Relaxed structures from a DFT study of Te on S's site beside a vacancy of S across the layer in free-standing monolayer 2H-WS2

They can include metastable forms and reference structures, such as a clean host or a free molecule. Learned potentials proposed many of the starting structures, and made any amorphous part.

A slab (S70TeW36, charge +2, net moment 2 μB), relaxed in r2SCAN+rVV10:
107
Lattice="19.0199 0 0 -9.5099 16.4717 0 0 0 19" pbc="T T F"
S 6.309 1.82 7.623
S 9.508 1.823 7.603
S 12.716 1.826 7.628
S 4.722 4.556 7.625
S 7.916 4.57 7.59
S 11.108 4.565 7.591
S 14.293 4.556 7.63
S -3.146 7.292 7.626
S 3.147 7.298 7.623
S 6.33 7.314 7.589
S 9.508 7.32 7.58
S 12.693 7.318 7.592
S 1.583 10.05 7.619
S -4.752 10.068 7.603
S -1.58 10.054 7.619
S 4.748 10.068 7.603
S 7.924 10.081 7.591
S 11.099 10.076 7.592
S -6.35 12.845 7.625
S -3.178 12.819 7.62
S -0.002 12.81 7.617
S 3.181 12.825 7.62
S 6.353 12.843 7.627
S 9.507 12.846 7.629
S -1.598 15.562 7.619
S 1.602 15.557 7.62
S 3.051 1.831 7.729
S 15.973 1.829 7.737
S -1.527 4.472 7.736
S 1.525 4.47 7.729
S -0.003 7.262 7.662
S -4.807 15.583 7.662
S 4.804 15.586 7.666
S -7.985 15.656 7.734
S 7.986 15.664 7.735
W 9.513 5.488 9.143
W 7.922 8.239 9.143
W 11.095 8.234 9.144
W 6.329 -0.001 9.194
W 9.513 -0.001 9.172
W 12.687 0.004 9.196
W 4.75 2.744 9.205
W 7.919 2.748 9.161
W 11.098 2.742 9.163
W 14.278 2.747 9.213
W 3.165 5.485 9.205
W 6.332 5.485 9.157
W 12.682 5.49 9.161
W 15.853 5.478 9.21
W -4.75 8.232 9.163
W -1.584 8.229 9.195
W 1.58 8.224 9.194
W 4.756 8.23 9.161
W -6.342 10.986 9.163
W -3.171 10.978 9.172
W 0.003 10.978 9.179
W 3.169 10.984 9.172
W 6.341 10.983 9.163
W 9.512 10.985 9.16
W -4.759 13.732 9.194
W -1.588 13.73 9.179
W 1.586 13.725 9.179
W 4.764 13.732 9.196
W 7.931 13.736 9.212
W 11.089 13.732 9.209
W 3.144 0.016 9.278
W 15.877 0.015 9.282
W 0.003 5.459 9.278
W 0.002 0.057 9.378
W -1.539 2.719 9.383
W 1.528 2.711 9.366
S 6.356 1.835 10.746
S 9.507 1.836 10.724
S 12.665 1.84 10.749
S 4.772 4.585 10.748
S 7.931 4.583 10.713
S 11.089 4.579 10.715
S -3.182 7.328 10.748
S 3.185 7.331 10.746
S 6.35 7.32 10.713
S 9.507 7.319 10.702
S 12.672 7.326 10.715
S -4.763 10.062 10.725
S -1.588 10.073 10.741
S 1.591 10.068 10.741
S 4.758 10.061 10.723
S 7.928 10.059 10.715
S 11.095 10.055 10.715
S -6.337 12.797 10.748
S -3.166 12.803 10.741
S -0.003 12.81 10.739
S 3.168 12.807 10.742
S 6.341 12.792 10.749
S -1.578 15.56 10.741
S 1.58 15.555 10.743
S 3.21 1.856 10.837
S 15.808 1.852 10.849
S -1.625 4.604 10.847
S 1.628 4.595 10.838
S 14.241 4.588 10.753
S -0.003 7.34 10.781
S 9.508 12.786 10.752
S -7.922 15.507 10.844
S -4.74 15.545 10.781
S 4.735 15.546 10.782
S 7.926 15.509 10.847
Te 0.002 1.83 11.42

A slab (S70TeW36, charge +1, net moment 1 μB), relaxed in r2SCAN+rVV10:
107
Lattice="19.0199 0 0 -9.5099 16.4717 0 0 0 19" pbc="T T F"
S 6.307 1.823 7.631
S 9.51 1.824 7.608
S 12.714 1.823 7.631
S 4.726 4.558 7.633
S 7.916 4.567 7.598
S 11.105 4.567 7.597
S 14.294 4.558 7.633
S -3.147 7.294 7.631
S 3.148 7.295 7.631
S 6.329 7.316 7.598
S 9.51 7.32 7.586
S 12.692 7.316 7.597
S -4.75 10.068 7.608
S -1.58 10.052 7.625
S 1.581 10.052 7.625
S 4.75 10.068 7.608
S 7.923 10.078 7.597
S 11.097 10.078 7.597
S -6.351 12.843 7.631
S -3.179 12.821 7.625
S 0 12.811 7.622
S 3.18 12.822 7.626
S 6.351 12.843 7.631
S 9.51 12.845 7.633
S -1.599 15.559 7.626
S 1.6 15.559 7.625
S 3.052 1.83 7.736
S 15.969 1.83 7.735
S -1.526 4.473 7.736
S 1.526 4.472 7.736
S 0 7.263 7.667
S -4.805 15.585 7.668
S 4.805 15.585 7.668
S -7.984 15.659 7.735
S 7.985 15.658 7.736
W 9.511 5.489 9.149
W 7.924 8.237 9.149
W 11.096 8.236 9.149
W 6.331 0.002 9.199
W 9.511 0 9.177
W 12.689 0.002 9.199
W 4.744 2.746 9.213
W 7.921 2.744 9.167
W 11.099 2.744 9.167
W 14.278 2.746 9.212
W 3.166 5.48 9.212
W 6.336 5.488 9.165
W 12.684 5.488 9.164
W 15.854 5.479 9.212
W -4.752 8.232 9.166
W -1.582 8.227 9.198
W 1.583 8.226 9.198
W 4.753 8.232 9.167
W -6.341 10.985 9.166
W -3.171 10.98 9.176
W 0.001 10.979 9.183
W 3.171 10.981 9.177
W 6.341 10.984 9.167
W 9.511 10.984 9.164
W -4.761 13.732 9.198
W -1.587 13.727 9.183
W 1.587 13.727 9.183
W 4.762 13.732 9.199
W 7.932 13.735 9.212
W 11.087 13.735 9.212
W 3.143 0.016 9.282
W 15.877 0.015 9.282
W 0.001 5.459 9.281
W 0.001 0.053 9.376
W -1.537 2.718 9.377
W 1.538 2.716 9.376
S 9.51 1.836 10.728
S 12.667 1.838 10.75
S 7.932 4.581 10.718
S 11.089 4.581 10.718
S -3.183 7.329 10.749
S 6.349 7.323 10.718
S 9.51 7.321 10.707
S 12.672 7.323 10.718
S -4.76 10.062 10.727
S -1.589 10.07 10.744
S 1.589 10.07 10.744
S 4.761 10.062 10.728
S 7.927 10.058 10.718
S 11.094 10.057 10.718
S -6.34 12.795 10.749
S -3.168 12.805 10.744
S 0 12.811 10.743
S 3.168 12.805 10.744
S -1.579 15.557 10.744
S 1.58 15.557 10.744
S 6.354 1.837 10.75
S 3.211 1.854 10.846
S 15.81 1.853 10.846
S -1.626 4.599 10.846
S 1.626 4.598 10.845
S 4.776 4.587 10.754
S 14.244 4.587 10.754
S 0 7.34 10.782
S 3.184 7.329 10.75
S 6.34 12.795 10.75
S 9.51 12.786 10.753
S -7.925 15.508 10.845
S -4.738 15.546 10.782
S 4.738 15.546 10.783
S 7.926 15.508 10.845
Te 0 1.828 11.414

A slab (S70TeW36, charge +1, net moment 1 μB), relaxed in r2SCAN+rVV10:
107
Lattice="19.0199 0 0 -9.5099 16.4717 0 0 0 19" pbc="T T F"
S 6.305 1.823 7.629
S 9.511 1.824 7.605
S 12.716 1.823 7.63
S 4.725 4.558 7.631
S 7.915 4.566 7.593
S 11.106 4.566 7.594
S 14.296 4.558 7.632
S -3.147 7.292 7.63
S 3.147 7.293 7.63
S 6.327 7.315 7.594
S 9.51 7.321 7.582
S 12.694 7.315 7.594
S -4.749 10.069 7.606
S -1.579 10.051 7.623
S 1.58 10.051 7.624
S 4.75 10.069 7.606
S 7.924 10.079 7.594
S 11.097 10.078 7.594
S -6.35 12.844 7.63
S -3.18 12.822 7.624
S 0.001 12.812 7.619
S 3.181 12.822 7.624
S 6.351 12.844 7.63
S 9.51 12.847 7.633
S -1.599 15.559 7.623
S 1.6 15.559 7.623
S 3.05 1.83 7.737
S 15.971 1.83 7.738
S -1.524 4.471 7.738
S 1.525 4.471 7.738
S 0 7.261 7.669
S -4.805 15.586 7.668
S 4.806 15.587 7.669
S -7.984 15.66 7.738
S 7.985 15.66 7.738
W 9.51 5.49 9.144
W 7.923 8.235 9.145
W 11.098 8.235 9.145
W 6.333 0.002 9.197
W 9.51 0.002 9.174
W 12.688 0.002 9.198
W 4.743 2.749 9.212
W 7.92 2.743 9.164
W 11.101 2.743 9.164
W 14.278 2.748 9.213
W -3.164 5.478 9.213
W 3.165 5.478 9.213
W 6.338 5.488 9.162
W 12.683 5.487 9.162
W -4.752 8.234 9.165
W -1.583 8.226 9.198
W 1.584 8.226 9.198
W 4.752 8.233 9.164
W -6.342 10.984 9.165
W -3.168 10.98 9.174
W 0 10.98 9.181
W 3.169 10.98 9.175
W 6.343 10.984 9.165
W 9.51 10.987 9.162
W -7.93 13.734 9.212
W -4.761 13.734 9.198
W -1.587 13.727 9.181
W 1.588 13.727 9.181
W 4.762 13.734 9.198
W 7.931 13.734 9.212
W 3.143 0.015 9.283
W 15.878 0.015 9.284
W 0.001 5.459 9.284
W 0 0.057 9.377
W -1.538 2.717 9.381
W 1.539 2.717 9.381
S 6.355 1.838 10.748
S 9.51 1.837 10.725
S 12.665 1.838 10.749
S 7.933 4.581 10.715
S 11.088 4.581 10.715
S -3.184 7.329 10.749
S 3.185 7.329 10.749
S 6.349 7.323 10.715
S 9.51 7.321 10.702
S 12.672 7.323 10.715
S -4.76 10.063 10.725
S -1.588 10.07 10.743
S 1.589 10.07 10.743
S 4.761 10.063 10.725
S 7.928 10.056 10.715
S 11.093 10.056 10.715
S -6.338 12.793 10.749
S -3.167 12.805 10.743
S 0 12.812 10.741
S 3.168 12.805 10.743
S 6.339 12.793 10.749
S -1.578 15.557 10.743
S 1.579 15.557 10.743
S 3.214 1.854 10.848
S 15.807 1.854 10.849
S -1.626 4.6 10.849
S 1.627 4.599 10.849
S 4.778 4.588 10.753
S 14.243 4.588 10.754
S 0.001 7.342 10.783
S 9.511 12.786 10.753
S -7.925 15.508 10.846
S -4.736 15.546 10.783
S 4.737 15.546 10.783
S 7.927 15.508 10.847
Te 0.001 1.829 11.418

A slab (S70TeW36), relaxed in r2SCAN+rVV10:
107
Lattice="19.0199 0 0 -9.5099 16.4717 0 0 0 19" pbc="T T F"
S 6.305 1.825 7.629
S 9.51 1.825 7.607
S 12.715 1.825 7.629
S 4.726 4.558 7.63
S 7.915 4.568 7.596
S 11.105 4.567 7.596
S 14.294 4.558 7.63
S -3.148 7.293 7.629
S 3.148 7.293 7.629
S 6.329 7.316 7.596
S 9.51 7.32 7.585
S 12.692 7.315 7.596
S -4.751 10.068 7.606
S -1.581 10.051 7.624
S 1.581 10.051 7.624
S 4.751 10.068 7.607
S 7.923 10.078 7.596
S 11.097 10.078 7.596
S -6.353 12.843 7.629
S -3.181 12.822 7.624
S 0 12.811 7.62
S 3.181 12.821 7.624
S 6.353 12.843 7.629
S 9.51 12.844 7.63
S -1.599 15.56 7.624
S 1.6 15.56 7.624
S 3.052 1.83 7.734
S 15.969 1.829 7.733
S -1.526 4.472 7.734
S 1.526 4.472 7.735
S 0 7.262 7.668
S -4.806 15.586 7.668
S 4.806 15.585 7.669
S -7.985 15.659 7.733
S 7.984 15.658 7.735
W 9.51 5.489 9.15
W 7.924 8.236 9.15
W 11.096 8.236 9.15
W 6.331 0.003 9.199
W 9.51 0.001 9.176
W 12.689 0.003 9.199
W 4.743 2.748 9.214
W 7.921 2.744 9.167
W 11.1 2.744 9.168
W 14.278 2.748 9.214
W 3.167 5.478 9.214
W 6.337 5.488 9.166
W 12.683 5.488 9.165
W 15.853 5.478 9.213
W -4.752 8.232 9.167
W -1.583 8.226 9.198
W 1.584 8.226 9.199
W 4.752 8.232 9.167
W -6.341 10.985 9.167
W -3.171 10.98 9.176
W 0 10.978 9.182
W 3.171 10.98 9.176
W 6.341 10.985 9.168
W 9.51 10.984 9.165
W -4.762 13.732 9.199
W -1.587 13.727 9.182
W 1.587 13.727 9.183
W 4.763 13.731 9.199
W 7.934 13.734 9.213
W 11.086 13.735 9.213
W 3.144 0.015 9.283
W 15.876 0.015 9.283
W 0 5.46 9.282
W 0 0.057 9.378
W -1.534 2.715 9.378
W 1.535 2.715 9.378
S 9.51 1.836 10.73
S 7.932 4.58 10.72
S 11.089 4.58 10.72
S 6.348 7.323 10.72
S 9.51 7.32 10.709
S 12.672 7.323 10.72
S -4.76 10.062 10.729
S -1.589 10.07 10.745
S 1.589 10.07 10.746
S 4.76 10.062 10.73
S 7.927 10.058 10.72
S 11.094 10.057 10.72
S -3.168 12.805 10.746
S 0 12.811 10.743
S 3.168 12.805 10.746
S -1.579 15.557 10.746
S 1.579 15.557 10.746
S 6.354 1.838 10.753
S 12.666 1.838 10.753
S 3.211 1.853 10.847
S 15.809 1.853 10.846
S -1.626 4.599 10.846
S 1.626 4.598 10.846
S 4.776 4.587 10.756
S 14.244 4.587 10.756
S -3.184 7.328 10.752
S 0 7.341 10.785
S 3.184 7.328 10.753
S -6.34 12.795 10.752
S 6.34 12.795 10.753
S 9.51 12.786 10.756
S -7.925 15.508 10.846
S -4.736 15.545 10.785
S 4.737 15.545 10.785
S 7.925 15.508 10.846
Te 0 1.828 11.415

A slab (S70TeW36), relaxed in HSE06:
107
Lattice="18.9535 0 0 -9.4768 16.4142 0 0 0 19" pbc="T T F"
S 6.284 1.818 7.64
S 9.477 1.818 7.618
S 12.67 1.818 7.64
S 4.71 4.543 7.641
S 14.243 4.543 7.64
S 7.888 4.552 7.608
S 11.066 4.552 7.607
S -3.137 7.268 7.64
S 3.138 7.268 7.64
S 6.307 7.29 7.607
S 9.477 7.295 7.596
S 12.647 7.29 7.607
S -4.734 10.033 7.618
S -1.576 10.016 7.636
S 1.576 10.016 7.636
S 4.734 10.033 7.618
S 7.896 10.043 7.608
S 11.058 10.042 7.607
S -6.33 12.798 7.64
S -3.17 12.777 7.636
S 0 12.766 7.632
S 3.17 12.777 7.636
S 6.33 12.798 7.64
S 9.477 12.799 7.641
S -1.594 15.506 7.636
S 1.594 15.506 7.636
S 3.043 1.823 7.744
S 15.91 1.823 7.743
S -1.521 4.46 7.743
S 1.521 4.459 7.744
S 0 7.236 7.68
S -4.789 15.531 7.68
S 4.79 15.531 7.68
S -7.955 15.602 7.744
S 7.955 15.602 7.744
W 6.309 0.003 9.206
W 9.477 0.001 9.184
W 12.644 0.003 9.206
W 4.727 2.739 9.22
W 7.893 2.734 9.174
W 11.061 2.735 9.174
W 14.227 2.739 9.219
W 3.156 5.459 9.22
W 6.315 5.47 9.172
W 9.477 5.47 9.156
W 12.638 5.469 9.172
W 15.797 5.459 9.219
W -4.735 8.203 9.174
W -1.578 8.198 9.206
W 1.578 8.198 9.206
W 4.735 8.203 9.174
W 7.897 8.207 9.157
W 11.057 8.207 9.156
W -6.319 10.947 9.174
W -3.16 10.942 9.183
W 0 10.94 9.19
W 3.16 10.942 9.184
W 6.319 10.947 9.174
W 9.477 10.946 9.172
W -4.746 13.684 9.206
W -1.582 13.679 9.19
W 1.582 13.679 9.19
W 4.746 13.684 9.206
W 7.906 13.687 9.22
W 11.048 13.687 9.22
W 3.133 0.015 9.289
W 15.821 0.015 9.29
W 0 5.441 9.289
W 0 0.053 9.383
W -1.534 2.709 9.382
W 1.534 2.709 9.383
S 9.477 1.83 10.732
S 7.904 4.565 10.722
S 11.05 4.565 10.722
S 6.326 7.298 10.722
S 9.477 7.295 10.711
S 12.628 7.298 10.722
S -4.744 10.027 10.732
S -1.583 10.035 10.748
S 1.583 10.035 10.748
S 4.744 10.027 10.732
S 7.899 10.022 10.722
S 11.055 10.022 10.722
S -3.157 12.761 10.748
S 0 12.766 10.745
S 3.157 12.761 10.748
S -1.573 15.503 10.748
S 1.574 15.503 10.748
S 3.201 1.849 10.848
S 6.332 1.832 10.755
S 12.622 1.832 10.755
S 15.753 1.849 10.848
S -1.622 4.583 10.848
S 1.622 4.583 10.848
S 4.76 4.571 10.758
S 14.194 4.572 10.758
S -3.173 7.303 10.754
S 0 7.316 10.788
S 3.173 7.303 10.755
S -6.318 12.75 10.755
S 6.318 12.75 10.755
S 9.477 12.741 10.757
S -7.898 15.453 10.848
S -4.72 15.491 10.788
S 4.72 15.491 10.788
S 7.899 15.453 10.848
Te 0 1.823 11.404

A slab (S70TeW36, charge -1, net moment 1 μB), relaxed in r2SCAN+rVV10:
107
Lattice="19.0199 0 0 -9.5099 16.4717 0 0 0 19" pbc="T T F"
S 6.312 1.822 7.633
S 9.51 1.823 7.609
S 12.708 1.824 7.634
S 4.727 4.554 7.638
S 7.916 4.567 7.598
S 11.103 4.567 7.599
S 14.291 4.555 7.642
S -3.15 7.286 7.628
S 3.148 7.285 7.625
S 6.329 7.314 7.594
S 9.51 7.322 7.582
S 12.69 7.314 7.596
S -1.581 10.046 7.616
S 1.58 10.046 7.615
S -4.751 10.068 7.6
S 4.75 10.068 7.599
S 7.923 10.083 7.587
S 11.097 10.082 7.588
S -3.177 12.819 7.618
S 0 12.808 7.614
S 3.178 12.82 7.616
S -6.35 12.851 7.62
S 6.351 12.852 7.619
S 9.51 12.858 7.618
S -1.596 15.558 7.623
S 1.597 15.559 7.622
S 3.078 1.819 7.726
S 15.942 1.826 7.731
S -1.543 4.449 7.749
S 1.538 4.443 7.748
S -0.001 7.25 7.664
S -4.793 15.583 7.667
S 4.796 15.586 7.667
S -7.973 15.681 7.722
S 7.98 15.683 7.725
W 9.509 5.492 9.15
W 7.924 8.241 9.143
W 11.095 8.241 9.144
W 6.34 -0.002 9.201
W 12.681 -0.001 9.201
W 4.755 2.741 9.222
W 7.924 2.743 9.17
W 11.094 2.743 9.171
W 14.263 2.742 9.226
W 3.168 5.476 9.219
W 6.339 5.488 9.167
W 12.679 5.489 9.169
W 15.85 5.479 9.223
W -4.752 8.234 9.164
W -1.583 8.223 9.193
W 1.582 8.223 9.191
W 4.751 8.233 9.161
W -6.341 10.991 9.158
W -3.169 10.978 9.169
W 0 10.974 9.174
W 3.169 10.978 9.167
W 6.341 10.992 9.157
W 9.51 10.994 9.153
W -7.932 13.747 9.201
W -4.757 13.731 9.194
W -1.585 13.723 9.178
W 1.585 13.723 9.178
W 4.758 13.731 9.192
W 7.933 13.748 9.201
W 0 16.468 9.177
W 3.166 0.014 9.285
W 15.856 0.018 9.284
W -0.002 5.452 9.28
W 0.009 0.102 9.352
W 1.596 2.678 9.4
W 17.417 2.693 9.408
S 9.509 1.832 10.732
S 7.933 4.583 10.721
S 11.084 4.583 10.722
S 3.183 7.331 10.749
S 6.348 7.329 10.715
S 9.509 7.328 10.704
S 12.669 7.33 10.717
S -4.762 10.067 10.722
S -1.587 10.067 10.738
S 1.588 10.067 10.736
S 4.762 10.066 10.719
S 7.927 10.067 10.709
S 11.091 10.067 10.71
S -6.343 12.802 10.743
S -3.165 12.8 10.74
S 0.001 12.804 10.737
S 3.167 12.8 10.738
S 6.343 12.803 10.741
S 9.509 12.8 10.74
S -1.575 15.549 10.746
S 1.576 15.549 10.746
S 6.366 1.833 10.758
S 12.651 1.832 10.759
S 1.622 4.607 10.846
S 4.779 4.59 10.76
S 14.238 4.591 10.764
S -3.185 7.334 10.752
S 0.001 7.335 10.777
S -7.93 15.522 10.83
S -4.726 15.536 10.789
S 4.729 15.537 10.787
S 7.932 15.525 10.828
S 3.248 1.836 10.869
S 15.768 1.835 10.872
S -1.624 4.616 10.853
Te -0.002 1.846 11.418

A slab (S70TeW36, charge -1, net moment 1 μB), relaxed in HSE06:
107
Lattice="18.9535 0 0 -9.4768 16.4142 0 0 0 19" pbc="T T F"
S 6.291 1.816 7.643
S 9.477 1.816 7.619
S 12.663 1.818 7.644
S 4.711 4.538 7.647
S 7.889 4.551 7.608
S 11.065 4.551 7.609
S -3.14 7.262 7.639
S 3.138 7.26 7.635
S 6.307 7.288 7.603
S 9.477 7.296 7.592
S 12.646 7.289 7.606
S -4.734 10.033 7.611
S -1.576 10.011 7.626
S 1.575 10.011 7.625
S 4.735 10.033 7.608
S 7.896 10.047 7.597
S 11.059 10.047 7.598
S -6.327 12.805 7.631
S -3.166 12.775 7.629
S 0 12.764 7.624
S 3.167 12.776 7.626
S 6.33 12.806 7.629
S 9.478 12.812 7.629
S -1.591 15.504 7.633
S 1.592 15.504 7.632
S 3.069 1.811 7.735
S 15.884 1.821 7.741
S 14.241 4.54 7.652
S -0.001 7.226 7.674
S -4.777 15.529 7.678
S 4.781 15.532 7.677
S -7.942 15.624 7.732
S 7.953 15.627 7.736
S -1.541 4.437 7.759
S 1.534 4.43 7.757
W 7.897 8.212 9.149
W 12.637 -0.001 9.207
W 4.739 2.731 9.227
W 7.897 2.733 9.175
W 11.055 2.733 9.177
W 14.212 2.732 9.232
W 3.158 5.458 9.224
W 6.318 5.469 9.171
W 9.476 5.472 9.155
W 12.634 5.471 9.175
W 15.793 5.462 9.23
W -4.737 8.206 9.17
W -1.578 8.195 9.199
W 1.578 8.194 9.197
W 4.735 8.204 9.166
W 11.056 8.212 9.15
W -3.158 10.94 9.175
W 0.001 10.936 9.179
W 3.159 10.94 9.172
W -6.319 10.952 9.165
W 6.32 10.953 9.162
W 9.477 10.955 9.159
W -7.904 13.698 9.207
W -4.74 13.682 9.2
W -1.579 13.675 9.184
W 1.58 13.675 9.183
W 4.742 13.683 9.198
W 7.906 13.699 9.206
W -3.159 16.412 9.207
W 0.001 16.411 9.182
W 3.156 0.012 9.292
W 15.802 0.016 9.29
W -0.002 5.435 9.285
W 0.012 0.095 9.36
W 1.596 2.67 9.405
W 17.349 2.691 9.416
S 9.476 1.826 10.733
S 7.905 4.566 10.722
S 11.045 4.567 10.724
S 3.173 7.306 10.749
S 6.326 7.303 10.716
S 9.475 7.302 10.705
S 12.625 7.304 10.719
S -4.746 10.032 10.723
S -1.581 10.032 10.739
S 1.584 10.032 10.737
S 4.746 10.031 10.72
S 7.9 10.031 10.71
S 11.052 10.031 10.711
S -6.321 12.756 10.745
S -3.154 12.755 10.742
S 0.001 12.759 10.738
S 3.156 12.755 10.739
S 6.322 12.757 10.742
S 9.476 12.754 10.741
S -1.568 15.495 10.748
S 1.57 15.494 10.747
S 6.345 1.826 10.758
S 12.606 1.825 10.76
S 1.617 4.593 10.847
S 4.763 4.574 10.759
S 14.187 4.575 10.765
S -3.174 7.311 10.753
S 0.001 7.311 10.778
S -7.902 15.466 10.834
S -4.708 15.481 10.791
S 4.712 15.482 10.787
S 7.906 15.469 10.829
S 3.24 1.83 10.871
S 15.708 1.827 10.875
S -1.618 4.606 10.856
Te -0.003 1.84 11.408

A slab (S70TeW36, charge -2), relaxed in r2SCAN+rVV10:
107
Lattice="19.0199 0 0 -9.5099 16.4717 0 0 0 19" pbc="T T F"
S 6.308 1.827 7.627
S 9.507 1.821 7.594
S 12.705 1.812 7.612
S 14.308 4.545 7.611
S 4.735 4.562 7.646
S 7.919 4.569 7.588
S 11.109 4.563 7.577
S -3.134 7.278 7.604
S 3.151 7.289 7.626
S 6.332 7.318 7.588
S 9.514 7.323 7.566
S 12.699 7.313 7.572
S -1.579 10.044 7.601
S 1.578 10.041 7.609
S -4.749 10.069 7.58
S 4.747 10.067 7.593
S 7.922 10.086 7.575
S 11.098 10.088 7.57
S -3.183 12.824 7.602
S -0.007 12.805 7.603
S 3.167 12.812 7.61
S 6.338 12.846 7.609
S -6.356 12.865 7.603
S 9.507 12.869 7.606
S -1.607 15.56 7.611
S 1.585 15.552 7.611
S 4.769 15.566 7.65
S 15.934 1.778 7.685
S 3.066 1.861 7.743
S -1.506 4.408 7.742
S 0.01 7.243 7.659
S -4.809 15.601 7.659
S -8.018 15.717 7.735
S 7.925 15.669 7.684
S 1.563 4.452 7.751
W 9.519 5.492 9.132
W 12.692 5.482 9.14
W -4.741 8.228 9.139
W 7.93 8.245 9.131
W 11.103 8.242 9.122
W -6.339 10.998 9.138
W 6.338 10.991 9.147
W 9.51 11 9.137
W 6.334 0 9.193
W 7.928 2.744 9.159
W 11.099 2.739 9.15
W 14.269 2.729 9.195
W 4.767 2.75 9.232
W -3.152 5.463 9.193
W 3.182 5.492 9.231
W 6.35 5.495 9.164
W -1.578 8.219 9.177
W 1.583 8.224 9.191
W 4.755 8.237 9.158
W -3.171 10.979 9.151
W -0.004 10.972 9.164
W 3.164 10.975 9.162
W -4.763 13.738 9.178
W -1.592 13.724 9.165
W 1.575 13.719 9.169
W 4.743 13.724 9.186
W 7.917 13.745 9.189
W -7.937 13.761 9.189
W -0.007 16.467 9.164
W 3.161 16.462 9.188
W 3.167 0.048 9.282
W 18.893 0.125 9.334
W 0.034 5.452 9.279
W 6.308 16.459 9.273
W 17.445 2.574 9.351
W 1.619 2.742 9.448
S 9.515 1.833 10.717
S 12.659 1.832 10.738
S 7.949 4.585 10.71
S 11.1 4.581 10.699
S 14.257 4.581 10.728
S -3.176 7.315 10.727
S 6.36 7.337 10.709
S 9.521 7.329 10.686
S 12.681 7.323 10.689
S -4.762 10.062 10.699
S -1.594 10.063 10.723
S 1.581 10.068 10.733
S 4.762 10.069 10.714
S 7.933 10.072 10.696
S 11.096 10.069 10.687
S -6.349 12.811 10.725
S -3.174 12.8 10.723
S -0.01 12.802 10.727
S 3.154 12.795 10.733
S 6.336 12.798 10.734
S 9.511 12.808 10.722
S -1.581 15.548 10.735
S 1.564 15.547 10.735
S 6.378 1.834 10.755
S 15.775 1.83 10.843
S -1.611 4.557 10.805
S 4.8 4.601 10.769
S -0.003 7.333 10.775
S 3.192 7.347 10.753
S -7.955 15.55 10.8
S -4.738 15.542 10.779
S 4.701 15.524 10.789
S 7.9 15.506 10.829
S 3.271 1.842 10.879
S 1.644 4.643 10.871
Te 0.012 1.843 11.434

A slab (S70TeW36, charge -2, net moment 2 μB), relaxed in r2SCAN+rVV10:
107
Lattice="19.0199 0 0 -9.5099 16.4717 0 0 0 19" pbc="T T F"
S 6.304 1.822 7.632
S 9.51 1.823 7.605
S 12.716 1.822 7.631
S 4.719 4.554 7.644
S 7.913 4.566 7.598
S 11.107 4.567 7.598
S 14.3 4.555 7.643
S -3.145 7.293 7.631
S 3.146 7.292 7.632
S 6.327 7.313 7.599
S 9.51 7.32 7.586
S 12.693 7.314 7.598
S -4.749 10.068 7.605
S -1.58 10.053 7.619
S 1.581 10.052 7.619
S 4.75 10.068 7.605
S 7.924 10.08 7.598
S 11.096 10.08 7.598
S -6.351 12.845 7.631
S -3.178 12.82 7.619
S 0.001 12.811 7.615
S 3.179 12.821 7.619
S 6.352 12.846 7.632
S 9.51 12.852 7.643
S -1.598 15.558 7.619
S 1.599 15.558 7.619
S 3.053 1.831 7.738
S 15.967 1.832 7.737
S -1.529 4.472 7.738
S 1.529 4.471 7.74
S 0 7.264 7.673
S -4.803 15.583 7.673
S 4.804 15.584 7.673
S -7.985 15.656 7.738
S 7.986 15.657 7.739
W 9.51 5.488 9.149
W 7.923 8.236 9.15
W 11.097 8.236 9.149
W 4.745 2.739 9.224
W 7.922 2.741 9.167
W 11.098 2.741 9.167
W 14.274 2.74 9.223
W -3.162 5.484 9.223
W 3.161 5.484 9.224
W 6.335 5.487 9.169
W 12.684 5.487 9.168
W -4.751 8.234 9.167
W -1.581 8.234 9.199
W 1.582 8.234 9.199
W 4.751 8.234 9.167
W -6.338 10.984 9.167
W -3.168 10.981 9.172
W 0 10.98 9.178
W 3.168 10.981 9.172
W 6.339 10.985 9.167
W 9.51 10.986 9.169
W -7.925 13.736 9.223
W -4.753 13.729 9.199
W -1.585 13.725 9.178
W 1.586 13.726 9.178
W 4.754 13.729 9.199
W 7.926 13.737 9.223
W -3.172 16.468 9.199
W 0.001 16.468 9.172
W 3.173 16.468 9.199
W 3.154 0.009 9.29
W 15.867 0.011 9.289
W -0.001 5.47 9.289
W 0.002 0.014 9.402
W -1.575 2.738 9.403
W 1.574 2.736 9.404
S 9.51 1.832 10.727
S 7.931 4.578 10.719
S 11.088 4.578 10.719
S 6.346 7.324 10.719
S 9.51 7.32 10.707
S 12.674 7.324 10.719
S -4.757 10.064 10.727
S -1.587 10.076 10.743
S 1.588 10.076 10.743
S 4.758 10.064 10.727
S 7.925 10.058 10.719
S 11.096 10.058 10.719
S -3.161 12.803 10.743
S 0.001 12.811 10.738
S 3.162 12.803 10.743
S -1.574 15.552 10.743
S 1.575 15.552 10.743
S 6.361 1.832 10.754
S 12.66 1.832 10.754
S 4.775 4.586 10.76
S 14.244 4.587 10.76
S -3.182 7.337 10.754
S 3.183 7.336 10.755
S 0 7.351 10.787
S -6.332 12.791 10.754
S 6.333 12.792 10.754
S 9.51 12.787 10.759
S -4.727 15.54 10.787
S 4.729 15.541 10.787
S 3.236 1.833 10.863
S 15.784 1.835 10.862
S -1.622 4.63 10.862
S 1.621 4.629 10.862
S -7.895 15.497 10.862
S 7.897 15.498 10.861
Te -0.001 1.829 11.414
